Calculated properties

Q: What does DFT-PBEsol give for Hg3PbTe4 in Pm-3m?
A: The average DOS within approximately ±0.4 eV of the Fermi level is 0.491 states/eV per atom, the Hill-averaged shear modulus G_H is 17.11 GPa, the Hill-averaged Young's modulus is 46.30 GPa, the Poisson's ratio from the Hill-averaged bulk and shear moduli is 0.353, the longitudinal sound speed in the polycrystalline material is 2.811 km/s and the transverse wave speed c_T in a polycrystalline solid is 1.340 km/s.

Q: What does r2SCAN+D3(BJ)-ATM+SOC give for a neutral S vacancy (site 1 of 3) in Ti2Pt2S3Se5 in Pm (24-atom cell)?
A: The average DOS within approximately ±0.4 eV of the Fermi level is 0.351 states/eV per atom.

Task: estimate the M11-L result for a neutral B interstitial defect in perovskite LiNiH3 (periodic cell with 40 atoms).
Answer: average DOS within approximately ±0.4 eV of the Fermi level 0.165 states/eV per atom

Q: What does DFT-HSE06 give for neutral Mg on the Pt site in Mg8Pt2Bi3 in Cmmm (periodic cell with 26 atoms)?
A: The average DOS within approximately ±0.4 eV of the Fermi level is 0.304 states/eV per atom.

Q: What does BEEF-vdW give for neutral Pt on the Sc site in ScPt5P in P4/mmm (periodic cell with 28 atoms)?
A: The average DOS within approximately ±0.4 eV of the Fermi level is 0.467 states/eV per atom.

Task: estimate the WC result for a neutral H interstitial defect in Sc2TiZnN in P4/mmm (periodic cell with 30 atoms).
Answer: average DOS within approximately ±0.4 eV of the Fermi level 0.554 states/eV per atom

Q: What does r2SCAN+rVV10 give for Lu12AsPS8 in Amm2?
A: The average DOS within approximately ±0.4 eV of the Fermi level is 0.469 states/eV per atom.

Q: What does DFT-PBEsol give for Ta2OsRu in C2?
A: The average DOS within approximately ±0.4 eV of the Fermi level is 0.691 states/eV per atom and the ΔE_mix vs. Imma TaRu and Imma TaOs is -5.033 meV atom⁻¹.

Task: estimate the DFT-r2SCAN result for Ta3MnGa2C2 in P3m1.
Answer: average DOS within approximately ±0.4 eV of the Fermi level 0.315 states/eV per atom, spin polarization ratio near the Fermi energy -19.06 % and maximum local spin moment 3.038 μB

Task: estimate the MGGAC result for a substitutional Mo impurity at the Fe site (site 1 of 2) in CaTi2O4-type iron(II,III) oxide (1 out of 18) (remark: not the ground state; doubtful: the average over energy may be far from the value at the Fermi level itself, and can even change the other way).
Answer: average DOS within approximately ±0.4 eV of the Fermi level 0.323 states/eV per atom

Task: estimate the DFT-PBEsol result for WTa5Nb in Cm.
Answer: average DOS within approximately ±0.4 eV of the Fermi level 1.155 states/eV per atom and ΔE_mix vs. C2/m WNb6 and C2/m WTa6 -2.896 meV atom⁻¹

Task: estimate the r2SCAN+SOC result for Zr3Au2In in P4/mmm.
Answer: average DOS within approximately ±0.4 eV of the Fermi level 0.855 states/eV per atom

Q: What does DFT-PBEsol give for a substitutional Fe impurity at the Pt site in fluorite-type platinum dialuminide (1 out of 16)?
A: The average DOS within approximately ±0.4 eV of the Fermi level is 0.422 states/eV per atom, the spin polarization ratio near the Fermi energy is -2.92 % and the maximum local spin moment is 0.946 μB.

Task: estimate the DFT-PBEsol result for BaZnGa2Al in I-4m2.
Answer: average DOS within approximately ±0.4 eV of the Fermi level 0.338 states/eV per atom

Q: What does r2SCAN+SOC give for a substitutional C impurity at the P site (5-fold site) in orthorhombic tungsten diphosphide (x_C = 4.17%)?
A: The average DOS within approximately ±0.4 eV of the Fermi level is 0.189 states/eV per atom.

Task: estimate the DFT-r2SCAN result for the neutral Al vacancy (10-fold site) in BaFe2Al9 in P6/mmm (periodic cell with 24 atoms).
Answer: average DOS within approximately ±0.4 eV of the Fermi level 0.511 states/eV per atom

Task: estimate the DFT-r2SCAN result for the neutral B vacancy in Ca2IrB in R3m (periodic cell with 28 atoms).
Answer: average DOS within approximately ±0.4 eV of the Fermi level 0.536 states/eV per atom

Task: estimate the optB88-vdW result for a substitutional Ti impurity at the Sc site in scandium monosulfide in P6_3/mmc (1 out of 18).
Answer: average DOS within approximately ±0.4 eV of the Fermi level 0.615 states/eV per atom, spin polarization ratio near the Fermi energy 0.47 %, net spin magnetic moment per cell 0.802 μB and maximum local spin moment 0.623 μB

Q: What does optB88-vdW give for a substitutional Tl impurity at the In site (site 2 of 2) in Mg12RhIn3 in P4/mmm (1 out of 6)?
A: The average DOS within approximately ±0.4 eV of the Fermi level is 0.437 states/eV per atom.

Task: estimate the r2SCAN+D3(BJ) result for Ca3Pd4Al4 in I-42m.
Answer: average DOS within approximately ±0.4 eV of the Fermi level 0.453 states/eV per atom

Q: What does PBEsol+SOC give for Sr substituting for Sc in AlB2-type ScB2 in P6/mmm (25% Sr)?
A: The average DOS within approximately ±0.4 eV of the Fermi level is 0.360 states/eV per atom.

Task: estimate the DFT-PBEsol result for the neutral Pd vacancy in Pd2Au in I4/mmm (periodic cell with 27 atoms).
Answer: average DOS within approximately ±0.4 eV of the Fermi level 1.208 states/eV per atom

Task: estimate the optB88-vdW result for the neutral W vacancy (site 3 of 3) in VW5N6 in P-6m2 (periodic cell with 48 atoms).
Answer: average DOS within approximately ±0.4 eV of the Fermi level 0.411 states/eV per atom

Task: estimate the r2SCAN-L result for Ti5Ge3 in P6_3/mcm.
Answer: average DOS within approximately ±0.4 eV of the Fermi level 0.741 states/eV per atom

Task: estimate the HISS result for Ag2La4HgSn in Pmmm.
Answer: average DOS within approximately ±0.4 eV of the Fermi level 0.708 states/eV per atom and largest normal-mode wavenumber at the simulation cell's Brillouin-zone center 140.1 1/cm

Q: What does rev-vdW-DF2 give for a substitutional Ga impurity at the Sn site in SnPt4Se10 in P-3m1 (1 out of 4)?
A: The average DOS within approximately ±0.4 eV of the Fermi level is 0.195 states/eV per atom.

Task: estimate the MS-B86bl result for a substitutional Pb impurity at the Ta site in TiTaV2Ge2 in P4mm (1 out of 4).
Answer: average DOS within approximately ±0.4 eV of the Fermi level 0.607 states/eV per atom

Q: What does DFT-PBEsol give for a substitutional Cu impurity at the Co site in L21 MnCo2Al (1 out of 16)?
A: The average DOS within approximately ±0.4 eV of the Fermi level is 0.597 states/eV per atom, the spin polarization ratio near the Fermi energy is 52.97 %, the net spin magnetic moment per cell is 33.85 μB and the maximum local spin moment is 2.702 μB.

Q: What does DFT-PBEsol give for a substitutional Au impurity at the Pd site in BaPdAgSn2 in Cmme (1 out of 6)?
A: The average DOS within approximately ±0.4 eV of the Fermi level is 0.494 states/eV per atom.

Task: estimate the DFT-PBEsol result for neutral Ge on the Au site in CaAuAl4Ge2 in R-3m (periodic cell with 32 atoms).
Answer: average DOS within approximately ±0.4 eV of the Fermi level 0.170 states/eV per atom

Q: What does DFT-r2SCAN give for LaRh2NiGa4 in R-3m?
A: The average DOS within approximately ±0.4 eV of the Fermi level is 0.440 states/eV per atom.

Q: What does HLE17 give for Mg3Ag7Ga2 in I4/mmm?
A: The average DOS within approximately ±0.4 eV of the Fermi level is 0.263 states/eV per atom.